Simulation summary

Mg2HfZn3 intermetallic, film with its surfaces parallel to the (101) planes, t_film ≈ 12 Å, surface ∥ parent {310}_cubic, outermost Mg → Li by GGA-PBEsol -> ⟨d_NN⟩ 2.761 Å, z_max − z_min of the atomic positions 11.32 Å, shortest interatomic distance between a substituted site and the remainder of the film 2.654 Å
ordered Ca3Sn0.5Si0.5O (P4/mmm, No. 123) by GGA-PBEsol -> R(589 nm) 41.12 %, refractive index at 589 nm 3.749, imaginary part of the refractive index at 589 nm 1.707, refractive index at 193 nm 1.161, imaginary part of the refractive index at 193 nm 1.554
NbRhPtCu intermetallic (I-4m2, No. 119), (100)-oriented surface, 5.9 Å thick film by LDA -> density of states N(E) averaged over approximately E_F ± 0.2 eV 1.138 states/eV per atom
ZrTiPt2Si2 (R3m) by GGA-PBEsol (remark: without LO-TO splitting) -> highest phonon wavenumber at q = 0 (without LO–TO splitting) 332 cm^-1
Nb2Rh intermetallic (I4/mcm, No. 140) by PET-MAD-S 1.6 (machine-learned potential) -> elastic stiffness constant C44 58.20 GPa, Poisson's ratio (Hill) 0.378, v_L (polycrystal) 5.296 km s⁻¹, transverse sound velocity v_t of the polycrystalline aggregate 2.345 km s⁻¹, elastic-constant Debye temperature T_D 305.3 K
(100)-oriented Al6PAs5 surface (C2, No. 5), 17.9 Å thick film by HSE06 -> calculated minimum vertical band gap 1.621 eV
Cu2As2O7 (copper pyroarsenate) (C2/c, No. 15), N_O defect (site 1 of 4), 1 of 28 replaced by r²SCAN+D3(BJ)-ATM (remark: not the ground state) -> calculated maximum bandgap in the neighbourhood of the Fermi energy 0.578 eV, calculated HOMO-LUMO energy gap ΔE_HL 0.047 eV
ScGe2TaO8 (I-4, No. 82), W_Ta defect, 1 of 4 replaced by HSE06 -> cell length a 4.791 Å, cell parameter along the c axis 10.34 Å, average distance from the impurity site to the 8 nearest atoms 2.091 Å, atomic volume change ΔΩ/Ω_0 -0.478 %
HfZr4C4N (I4/mmm) by r²SCAN+D3(BJ)+SOC -> density of states N(E) averaged over approximately E_F ± 0.2 eV 0.148 states/eV per atom
Ca3WO6 (R-3), Ta substituting for W (site 1 of 2), 1 in 4 by vdW-DF-cx (remark: doubtful: it includes the strain energy of another functional's geometry) -> energy of substitution 0.07 eV
TaVMo6 intermetallic (P4/mmm, No. 123), neutral vanadium on the Mo site (site 1 of 3), 32-atom simulation cell by r²SCAN -> density of states N(E) averaged over approximately E_F ± 0.4 eV 0.520 states/eV per atom
CaAu4Cd2 intermetallic (I4/mmm, No. 139) by GGA-PBEsol -> enthalpy of formation -0.44 eV/atom
NbMo2Al8 (C2/m), (100) surface, 9.1 Å film by r²SCAN -> density of states N(E) averaged over approximately E_F ± 0.2 eV 0.493 states/eV per atom
ordered RhPSe0.75S0.25 (R3, No. 146) by mBJ -> photon energy at which the absorption coefficient reaches 10 μm⁻¹ 2.059 eV, R(589 nm) 49.24 %, refractive index at 589 nm 5.626, imaginary part of the refractive index at 589 nm 0.654, refractive index at 193 nm 1.641, imaginary part of the refractive index at 193 nm 2.279
(010)-oriented ordered Cd0.75Hg0.25S0.75Se0.25 surface (Cm, No. 8), 10.4 Å thick film by HSEsol -> calculated band-gap energy 2.13 eV
ordered MgSi0.25Ge0.75P0.5As1.5 (P1, No. 1) by HSE06 -> calculated band-gap energy 1.91 eV
V3Ru4Ni intermetallic (I4/mmm, No. 139), (100)-oriented surface, 6.3 Å thick film by HSE06 -> density of states N(E) averaged over approximately E_F ± 0.2 eV 0.759 states/eV per atom
Pd3Te3Se (Cm, No. 8) by r²SCAN+SOC -> calculated band-gap energy 0.00 eV
Hf2GaC (hafnium gallium carbide) (R-3m, No. 166), neutral V_Ga defect, 28-atom simulation cell by r²SCAN+SOC -> density of states N(E) averaged over approximately E_F ± 0.4 eV 0.337 states/eV per atom
Nb2GeO6 (Cc), Bi substituting for Nb (site 1 of 2), 12.5% Bi by GGA-PBEsol (remark: doubtful) -> calculated maximum bandgap in the neighbourhood of the Fermi energy 0.706 eV
MgLa2GeO6 (R-3), Pt substituting for Ge, 1 in 4 by r²SCAN -> calculated maximum bandgap in the neighbourhood of the Fermi energy 3.599 eV, calculated HOMO-LUMO energy gap ΔE_HL 3.599 eV
Cu3AsS4 (P-43m, No. 215), Si_As defect, 1 of 4 replaced by GGA-PBEsol -> density of states N(E) averaged over approximately E_F ± 0.4 eV 0.418 states/eV per atom
FrAuSe (Cmcm) by sX-LDA -> calculated minimum vertical band gap 2.176 eV
SrIrZnO5 (strontium iridium zinc oxide) (C2/c, No. 15), neutral V_Zn defect, 32-atom simulation cell by HSE06 -> density of states N(E) averaged over approximately E_F ± 0.4 eV 0.110 states/eV per atom, degree of spin polarisation around E_F 98.90 %, total spin moment per cell 10 μB, largest local magnetic moment (spin contribution) 1.021 μB
IrIn2O6 (iridium indium oxide) (Pnnm, No. 58) by GGA-PBEsol -> softest optical mode frequency at q = 0 (negative if unstable) 64.53 cm^-1
WVO4 (tungsten vanadium oxide) (P-421m, No. 113), Nb_W defect, 12.5% Nb substitution by r²SCAN -> cell length a 4.673 Å, cell parameter along the c axis 5.976 Å, average distance from the impurity site to the 6 nearest atoms 2.003 Å, atomic volume change ΔΩ/Ω_0 5.129 %
Cs2Sr2PAs (P4mm), Si substituting for As, 25% Si by TPSS (remark: doubtful: differences from other cells or methods may come from unequal k-meshes, smearings or other settings) -> largest local magnetic moment (spin contribution) 0.181 μB
Ta3NbMn2 (P4/mmm), (101) surface, 11.7 Å film by r²SCAN -> density of states N(E) averaged over approximately E_F ± 0.2 eV 0.816 states/eV per atom
ordered In0.6Ga0.4P0.4As0.6 (Cm, No. 8) by HSE06 -> closest atom–atom distance 2.372 Å
Pt3Ni5 intermetallic (R3m, No. 160), (11-20)-oriented surface, 5.3 Å thick film by GGA-PBEsol -> surface energy γ 2.37 J/m²
In2Si2O7 (C2/m) by DD-RSH-CAM -> calculated maximum bandgap in the neighbourhood of the Fermi energy 6.637 eV, calculated HOMO-LUMO energy gap ΔE_HL 6.637 eV
Ti2MoAu intermetallic (P4/mmm, No. 123) by GGA-PBEsol -> enthalpy of formation -0.38 eV/atom